Task: estimate the r²SCAN result for a Ga atom (bonded to 4 O; 1.74 Å from the defect) at an O vacancy (charge +2; the missing O was bonded to 1 In and 2 Ga; nearest metals Ga at 1.7 Å, Ga at 1.9 Å, In at 2.2 Å, In at 3.2 Å and Ga at 3.5 Å) in amorphous indium gallium oxide with an atomic In:Ga ratio of 1:2 (remark: not checked against measurements; a learned potential made the glass; without the cell's charged background, about 0.2 eV higher per unit of positive charge; with the core hole its sign may differ).
Answer: initial-state gallium 1s core-electron binding energy minus its mean value in the film without defects 0.01 eV and defect-induced initial-state shift in the Ga 1s binding energy of the same atom 0.15 eV

Task: estimate the ωB97X-D3(BJ) result for gaseous ZrI2⁺ (doublet, cation of: zirconium diiodide).
Answer: ZPE correction 0.040 eV

Q: What does HSE06 on r²SCAN geometries give for an O atom (bonded to 2 In, 1 Ga and 1 Zn; 3.65 Å from the defect) at an O vacancy (charge 0; the missing O was bonded to 2 In, 1 Ga and 1 Zn; nearest metals In at 1.6 Å, In at 2.0 Å, Zn at 2.5 Å, Ga at 2.8 Å and Zn at 3.6 Å) in a-In–Ga–Zn–O with cation ratio In:Ga:Zn = 5:1:3 (remark: such values missed their lab check; a learned potential made the glass)?
A: The C_Q (e²qQ/h) of ¹⁷O is 3.29 MHz.

Q: What does r²SCAN+rVV10 give for the band of the Si-O stretch of OH bonded to Si (mixed with the motion of the slab's own bonds; one mode per cell) at the reacting site before the step O-H* + SiMe3(OEt) → O-SiMe3* + EtOH on amorphous SiO2 with 4.1 OH per nm² (1.5 nm² cell) (remark: one small patch, and a learned potential made the glass)?
A: The average length of the stretching bonds is 1.633 angstrom and the longitudinal interatomic force constant (Cartesian IFC) of the bond is 25.9 eV/Å².

Q: What does r²SCAN give for the point defect Mg_Sc in cubic scandia (Ia-3) (-1 charge state, on the 6-fold coordinated Sc site (Sc–O = 2.12 Å)) (remark: such values missed their lab check, which had only other elements)?
A: The initial-state Sc 2p core-level binding-energy shift relative to the perfect crystal, averaged over 6 atoms 3.2 Å from the defect center is -0.32 eV and the initial-state Sc 2p core-level binding-energy shift relative to the perfect crystal, averaged over 3 atoms 3.7 Å from the defect center is -0.26 eV.

Task: estimate the r²SCAN result for Ti-site W at the energy barrier top for 1/2[1-10] shear on (110) in titanium mononitride (Fm-3m) (remark: not checked against measurements).
Answer: segregation energy at the site closest to the fault plane (negative = bound) -0.462 eV

Task: estimate the r²SCAN result for P21/c HfO2 (polar-phase (011) in-plane lattice, ε_∥ = -2%, this phase in its lowest-energy epitaxial orientation) (remark: not checked against measurements).
Answer: total energy difference with respect to the Pca2_1 ferroelectric film -58.7 meV per formula unit

Task: estimate the ωB97M-V//ωB97X-D3(BJ) result for the gas-phase dissociative electron attachment e⁻ + Ru(O2CH)3 → Ru(O2CH)2⁻ + O2CH (remark: not checked against measurements; a ground state's spin is unsure).
Answer: thermodynamic energy threshold E_thr at 0 K 1.88 eV

Task: estimate the HISS + one-dimensional multiphonon theory with HSE06 coupling result for the point defect W_Zr in m-zirconium dioxide (net spin moment: 1 μB for charge +1, 2 μB for charge 0) (remark: from an extrapolated curve; other routes probably dominate; such values missed their lab check badly, and real capture can be far faster).
Answer: direct multiphonon electron capture cross-section at room temperature, charge state +1 3.2e-17 cm²

Task: estimate the r²SCAN+rVV10 result for tellurium-doped Hf0.5Zr0.5O2 in the polar Pca2_1 phase, Te on 12.5% of cation sites (σ = 0, Hf14Zr14Te4O64 SQS (one configuration), monodomain, direction 1 = longest axis, direction 3 = +P defined from the fluorite structure) (remark: not checked against measurements; functionals disagree widely).
Answer: d33 -0.7 pm/V and effective thin-film piezoelectric constant d33,f, clamped in plane, along c -2.24 pm/V

Q: What does r²SCAN-D4/SMD//B3LYP-D4 give for aqueous-phase Si–H scission by OH⁻ in the SiH(SiH3)2-H cluster model of Si (4 extra explicit H2O, [etchant] = 1 M, associative alternative to the lowest pathway found) (remark: this method missed its lab check)?
A: The Gibbs energy of activation at 25 °C taken as the largest increase from the reactants or any preceding minimum is 62.9 kJ mol⁻¹.

Q: What does harmonic transition-state theory on r²SCAN+rVV10//rev-vdW-DF2 give for the reaction CH3O* → HCHO* + H* on Si-terminated IrSi(011) (axes b < a < c) (remark: the same calculation in rev-vdW-DF2 missed its lab check on barriers)?
A: The log10(k_f/s⁻¹) at 200 °C is 0.7, the log10(k_f/s⁻¹) at 300 °C is 2.7, the log10(k_f/s⁻¹) at 400 °C is 4.0 and the log10 of the reverse rate constant in s⁻¹ at 300 °C, per site at unit coverages is 4.6.

Q: What does GGA-PBEsol give for the point defect La_C in zinc blende silicon carbide (defect charge +3, La relaxes away from the ideal site) (remark: from a small supercell, whose images affect the defect strongly)?
A: The distance r(La–Si) to the 2 nearest Si atoms adjacent to La or to its site before relaxation is 2.52 angstrom, the La–Si stretching force constant for the 2 nearest Si atoms among the neighbors of La and of its initial site is 12.9 eV/Å², the distance r(La–C) to the 4 nearest C atoms adjacent to La or to its site before relaxation is 2.60 angstrom, the La–C stretching force constant for the 4 nearest C atoms among the neighbors of La and of its initial site is 3.1 eV/Å², the d(La–Si) for the 3rd–4th closest Si atoms among the neighbours of La and of its original site is 2.80 angstrom and the radial force constant for the 3rd to 4th shortest La–Si contacts (counting Si atoms neighbouring La or its unrelaxed site) is 7.1 eV/Å².

Q: What does r²SCAN-D4/SMD//B3LYP-D4 give for the aqueous cleavage of the Si-Si bond of SiH3-SiH3 (a cluster model of silicon) by acid hydrolysis with H3O⁺ (with 3 extra water molecules treated explicitly, 1 mol L⁻¹ etchant, direct pathway involving no adduct) (remark: this method missed its lab check; probably too high, as the hydronium must stay beside the bond)?
A: The Gibbs energy of activation at 25 °C taken as the largest increase from the reactants or any preceding minimum is 160.6 kJ mol⁻¹ and the lg(k/s⁻¹) per bond from Eyring theory at 25 °C and c(etchant) = 1 mol/L is -15.3.

Q: What does rev-vdW-DF2 give for BH2OC(CH3)(CHC(CH3)(O))(ads) on Rh(211) (remark: some starts fell apart, so it may be short-lived)?
A: The minimum bond length from adsorbed-species boron to surface rhodium is 2.10 angstrom, the minimum bond length from adsorbed-species hydrogen to surface rhodium is 1.65 angstrom, the minimum bond length from adsorbed-species carbon to surface rhodium is 2.13 angstrom, the minimum bond length from adsorbed-species oxygen to surface rhodium is 2.14 angstrom, the maximum B–H bond distance in the adsorbate is 1.52 angstrom and the d_B–O of the adsorbed species is 1.36 angstrom.

Q: What does r²SCAN give for an O atom (bonded to 3 In; 3.87 Å from the defect) at interstitial H (charge +1; as a hydroxyl; nearest metals In at 2.6 Å, In at 2.7 Å, In at 2.7 Å, In at 2.8 Å and In at 3.0 Å) in amorphous indium zinc oxide with an atomic In:Zn ratio of 5:1 (remark: such values missed their lab check; a learned potential made the glass)?
A: The C_Q (e²qQ/h) of ¹⁷O is 3.44 MHz and the quadrupole asymmetry parameter η is 0.81.